DFT results

formula, case, theory, remark, energy above the polar Pca2_1 film [meV per formula unit]
"vacancy-compensated Er-doped Pca2₁ Hf0.5Zr0.5O2, Er on 6.25% of cation sites and vacancies on 1.56% of O sites", "clamped to the polar phase's (001) plane at +2% biaxial strain, in its own lowest orientation, one quasi-random Hf15Zr15Er2O63 cell", DFT-PBEsol, not checked against measurements, -13.6
"P21/c HfO2 with 12.5% of the cations replaced by Sc, charge-balanced by O vacancies at 3.12% site concentration", "clamped to the polar phase's (001) plane at +2% biaxial strain, in its own lowest orientation, one quasi-random Hf28Sc4O62 cell", r²SCAN+rVV10, not checked against measurements, -75.8
"vacancy-compensated Ba-doped Pca2₁ Hf0.5Zr0.5O2, Ba on 3.12% of cation sites and vacancies on 1.56% of O sites", "clamped to the polar phase's (001) plane at -1% biaxial strain, in its own lowest orientation, one quasi-random Zr16Hf15BaO63 cell", DFT-PBEsol, not checked against measurements, 0.0
antipolar orthorhombic Pbca Hf0.5Zr0.5O2 with a scandium cation fraction of 12.5% and a compensating oxygen-vacancy concentration of 3.12% of O sites, "clamped to the polar phase's (111) plane at 0% biaxial strain, in its own lowest orientation, one quasi-random Hf14Zr14Sc4O62 cell", HSE06 on r²SCAN+rVV10 geometries, not checked against measurements, -2.4
tetragonal (P42/nmc) Hf0.5Zr0.5O2 with Sr on 3.12% of the cation sites and compensating vacancies on 1.56% of the O sites, "clamped to the polar phase's (111) plane at -3% biaxial strain, in its own lowest orientation, one quasi-random Zr16Hf15SrO63 cell", DFT-r2SCAN, "the same calculation in r2SCAN+rVV10 missed its lab check; the tetragonal cell is distorted, and is tetragonal only on average", -14.7
"Ti-substituted Pca2₁ ZrO2, 12.5% of cation sites", "clamped to the polar phase's (001) plane at +2% biaxial strain, in its own lowest orientation, one quasi-random Zr28Ti4O64 cell", r²SCAN+rVV10, not checked against measurements, -11.6
antipolar orthorhombic Pbca HfO2 with a magnesium cation fraction of 6.25% and a compensating oxygen-vacancy concentration of 3.12% of O sites, "clamped to the polar phase's (111) plane at +2% biaxial strain, in its own lowest orientation, one quasi-random Hf30Mg2O62 cell", DFT-PBEsol, not checked against measurements, 2.2
tetragonal P42/nmc HfO2 with Sn substituting 6.25% of the cations, "clamped to the polar phase's (001) plane at -2% biaxial strain, in its own lowest orientation, one quasi-random Hf30Sn2O64 cell", HSE06 on r²SCAN+rVV10 geometries, "the same calculation in r2SCAN+rVV10 missed its lab check; the tetragonal cell is distorted, and is tetragonal only on average", 44.7
antipolar orthorhombic Pbca ZrO2 with a gallium cation fraction of 6.25% and a compensating oxygen-vacancy concentration of 1.56% of O sites, "clamped to the polar phase's (111) plane at 0% biaxial strain, in its own lowest orientation, one quasi-random Zr30Ga2O63 cell", DFT-PBEsol, not checked against measurements, 3.7
"P42/nmc-phase HfO2 whose cation sites are 6.25% La and whose O sites are 1.56% vacant, the vacancies compensating the dopant", "clamped to the polar phase's (111) plane at 0% biaxial strain, in its own lowest orientation, one quasi-random Hf30La2O63 cell", DFT (LDA), "the same calculation in r2SCAN+rVV10 missed its lab check; the tetragonal cell is distorted, and is tetragonal only on average", 20.9
"N-substituted t-phase ZrO2 (space group P42/nmc), 3.12% of anion sites N, 1.56% of O sites vacant for charge compensation", "clamped to the polar phase's (111) plane at -2% biaxial strain, in its own lowest orientation, Zr32O61N2 cell", DFT-PBEsol, the same calculation in r2SCAN+rVV10 missed its lab check, -7.5
polar orthorhombic (Pca21) Hf0.5Zr0.5O2 with Mg on 6.25% of the cation sites and compensating vacancies on 3.12% of the O sites, "clamped to the polar phase's (111) plane at -2% biaxial strain, in its own lowest orientation, one quasi-random Hf15Zr15Mg2O62 cell", DFT-PBEsol, not checked against measurements, 0.0
tetragonal P42/nmc ZrO2 with Ce substituting 12.5% of the cations, "clamped to the polar phase's (001) plane at -2% biaxial strain, in its own lowest orientation, one quasi-random Zr28Ce4O64 cell", HSE06 on r²SCAN+rVV10 geometries, the same calculation in r2SCAN+rVV10 missed its lab check, 1.3
"vacancy-compensated Be-doped Pca2₁ HfO2, Be on 3.12% of cation sites and vacancies on 1.56% of O sites", "clamped to the polar phase's (001) plane at -2% biaxial strain, in its own lowest orientation, one quasi-random Hf31BeO63 cell", HSE06 on r²SCAN+rVV10 geometries, not checked against measurements, -31.1
antipolar orthorhombic (Pbca) HfO2 with Gd on 6.25% of the cation sites and compensating vacancies on 1.56% of the O sites, "clamped to the polar phase's (111) plane at +3% biaxial strain, in its own lowest orientation, one quasi-random Hf30Gd2O63 cell", HSE06 on r²SCAN+rVV10 geometries, not checked against measurements, -2.4
"vacancy-compensated Sr-doped Pca2₁ HfO2, Sr on 6.25% of cation sites and vacancies on 3.12% of O sites", "clamped to the polar phase's (001) plane at +2% biaxial strain, in its own lowest orientation, one quasi-random Hf30Sr2O62 cell", DFT-r2SCAN, not checked against measurements, -18.4